r2SCAN+rVV10 run on MnF5 [Pnma] finished: magnetic moment per atom = 0.33 μB/atom
r2SCAN+U+rVV10 run on Ca3MnCl8 [R-3m] finished: magnetic moment per atom = 0.00 μB/atom
r2SCAN+U run on V6O13 [Fmmm] finished: magnetic moment per atom = 0.00 μB/atom
r²SCAN run on BiMoO4 [Cmcm] finished: magnetic moment per atom = 0.00 μB/atom
r2SCAN+rVV10 run on TlRuO3 [R-3] finished: magnetic moment per atom = 0.00 μB/atom
r2SCAN+rVV10 run on Ba2MnTe3 [Pnma] finished: magnetic moment per atom = 0.00 μB/atom
r²SCAN run on hollandite-type KCr4O8 finished: magnetic moment per atom = 0.69 μB/atom [measured: saturation moment per atom 0.68 μB]
r2SCAN+U run on AlMoO3 [P2_1/m] finished: magnetic moment per atom = 0.00 μB/atom